MgPd2Ga in #225; DFT (r2SCAN); density 8.566 g/cm³; mean distance to the nearest neighbour 2.683 Å; lattice constant a 6.197 Å; mean distance from the Ga site to its 8 nearest neighbours 2.683 Å
MgRh3B in #221; DFT (LDA); bulk modulus 213 GPa